First-principles data

PET-OMAD-S (machine-learned potential) run on cubic WAl (Pm-3m) finished: relative energy E_rel (reference: P4/nmm structure) = 442.7 meV atom⁻¹